compound & symmetry & case & theory & remark & result \\
\hline
Ga4Al6P5Sb5 & P1, No. 1 & neutral vacant phosphorus site (Vac_P) (site 1 of 5), 40-atom host supercell & HSE06 & - & computed energy gap between occupied and unoccupied states 0.000 eV \\
Hg3Se2Te & Cc, No. 9 & substitutional chlorine impurity at the tellurium site (Cl_Te), 1 of 6 replaced & SG4 & - & computed energy gap between occupied and unoccupied states 0.000 eV \\
In3GaP4 & P-4m2, No. 115 & substitutional lead impurity at the gallium site (Pb_Ga), 1 of 4 replaced & LDA & - & computed energy gap between occupied and unoccupied states 0.000 eV \\
ScGa4Al3N8 & Cm & Zn substituting for Ga (site 4 of 4), 1 in 8 & r2SCAN & - & computed energy gap between occupied and unoccupied states 0.000 eV \\
Zn4STe3 & P3m1 & Ga substituting for Zn (site 4 of 4), 1 in 16 & OFR2 & - & computed energy gap between occupied and unoccupied states 0.000 eV \\
Ga5Al2As6Sb & R3m, No. 160 & neutral native antimony interstitial (Sb_i), 42-atom host supercell & HISS & - & computed energy gap between occupied and unoccupied states 0.000 eV \\
Pb8Sn4S9BrSe2 & P1, No. 1 & middle dopant pair & rVV10 & - & computed energy gap between occupied and unoccupied states 0.000 eV \\
Ge2Sb4Se3Te5 & R3m, No. 160 & - & optB88-vdW & - & computed energy gap between occupied and unoccupied states 0.155 eV \\
zinc-blende gallium(III) antimonide & F-43m, No. 216 & substitutional bromine impurity at the antimony site (Br_Sb), 1 of 16 replaced & SOGGA11 & - & computed energy gap between occupied and unoccupied states 0.000 eV \\
CsCu3S2 & P-3m1, No. 164 & neutral copper antisite on the sulfur site (Cu_S), 36-atom host supercell & HSE06 & - & computed energy gap between occupied and unoccupied states 0.960 eV; total spin moment ms of the cell 1 μ_B; maximum spin magnetic moment on a single atom 0.130 μ_B \\
LaAlTa2O8 & Cm & neutral Al vacancy, 48-atom cell & HSE06 & - & computed energy gap between occupied and unoccupied states 2.542 eV; total spin moment ms of the cell 1 μ_B; maximum spin magnetic moment on a single atom 0.812 μ_B \\
Ca2AuZn2As3 & P6_3/mmc, No. 194 & - & HSE06 & - & computed energy gap between occupied and unoccupied states 0.050 eV \\
rhombohedral Al4C3 & R-3m & Ag substituting for Al (site 1 of 2), 1 in 16 & HSE06 & - & computed energy gap between occupied and unoccupied states 0.000 eV \\
stannite CZGeSe & - & substitutional lead impurity at the zinc site (Pb_Zn), 1 of 4 replaced & PBEsol & - & computed energy gap between occupied and unoccupied states 0.000 eV \\
Ga7P3As2Sb2 & Cm, No. 8 & neutral vacant gallium site (Vac_Ga) (next to 4 Sb), 42-atom host supercell & optPBE-vdW & - & computed energy gap between occupied and unoccupied states 0.000 eV \\
SbBO3 & - & substitutional titanium impurity at the antimony site (Ti_Sb) in a sheet, 1 of 6 replaced & PBEsol & - & computed energy gap between occupied and unoccupied states 0.715 eV \\
HfSn3S2Se6 & P2/m, No. 10 & - & MS-B86bl & - & computed energy gap between occupied and unoccupied states 0.000 eV \\
Sn3PtS4Se4 & Pm, No. 6 & neutral vacant tin site (Vac_Sn) (next to 2 S and 4 Se), 24-atom host supercell & PBEsol & - & computed energy gap between occupied and unoccupied states 0.000 eV \\
In2Al4N5As & P3m1, No. 156 & substitutional zinc impurity at the indium site (Zn_In) (site 1 of 2), 1 of 6 replaced & rev-vdW-DF2 & - & computed energy gap between occupied and unoccupied states 0.000 eV \\
Sc3In2Al3N8 & P2/m, No. 10 & neutral native nitrogen interstitial (N_i), 32-atom host supercell & DD-r2SCANH & - & computed energy gap between occupied and unoccupied states 1.236 eV; total spin moment ms of the cell 1 μ_B; maximum spin magnetic moment on a single atom 0.248 μ_B \\
Sb6S2Se3Te4 & P1, No. 1 & neutral antimony antisite on the sulfur site (Sb_S) (site 1 of 2), 30-atom host supercell & HSE06+D3(BJ) & - & computed energy gap between occupied and unoccupied states 0.000 eV \\
Mo2S3Te & P2/m, No. 10 & neutral vacant sulfur site (Vac_S) (site 1 of 3), 24-atom host supercell & HSE03 & - & computed energy gap between occupied and unoccupied states 0.171 eV \\
2H graphite (carbon) & - & chlorine on a lattice site (Cl_C) (site 1 of 2), 1 of 48 replaced & HSE06 & - & computed energy gap between occupied and unoccupied states 0.000 eV \\
AsTeS2 & P1, No. 1 & substitutional iodine impurity at the sulfur site (I_S) (site 1 of 4), dopant: I, 25% & HSE06+D3(BJ) & - & computed energy gap between occupied and unoccupied states 0.000 eV \\
Ga8Te2Se5S & P1, No. 1 & substitutional arsenic impurity at the tellurium site (As_Te) (site 2 of 2), 1 of 4 replaced & SOGGA & - & computed energy gap between occupied and unoccupied states 0.000 eV \\
Sc2Bi2Sb2Te9 & - & neutral vacant tellurium site (Vac_Te) (site 3 of 9) in a sheet, 30-atom host supercell & LDA & - & computed energy gap between occupied and unoccupied states 0.090 eV \\
In3Ga3SeTe5 & Cm, No. 8 & substitutional lead impurity at the gallium site (Pb_Ga) (site 2 of 3), 1 of 9 replaced & LDA & - & computed energy gap between occupied and unoccupied states 0.000 eV \\
BaPdTe & P-6m2, No. 187 & - & r2SCAN-L & - & computed energy gap between occupied and unoccupied states 0.166 eV \\
Mg2CdZn3O6 & Pm, No. 6 & neutral vacant zinc site (Vac_Zn) (site 3 of 3), 24-atom host supercell & DD-RSH-CAM & - & computed energy gap between occupied and unoccupied states 1.753 eV; total spin moment ms of the cell 2 μ_B; maximum spin magnetic moment on a single atom 0.818 μ_B \\
ReSTe & F-43m & Cd substituting for Re, 1 in 16 & TASK & - & computed energy gap between occupied and unoccupied states 0.000 eV \\
cubic pyrochlore calcium pyroniobate & - & substitutional tellurium impurity at the calcium site (Te_Ca), 1 of 8 replaced & r2SCAN0 & - & computed energy gap between occupied and unoccupied states 2.192 eV; total spin moment ms of the cell 2 μ_B; maximum spin magnetic moment on a single atom 0.585 μ_B \\
Ba2CrNbO6 & Fm-3m, No. 225 & neutral vacant oxygen site (Vac_O), 40-atom host supercell & HSE06 & not the ground state & computed energy gap between occupied and unoccupied states 0.357 eV; total spin moment ms of the cell 12 μ_B; maximum spin magnetic moment on a single atom 3.076 μ_B \\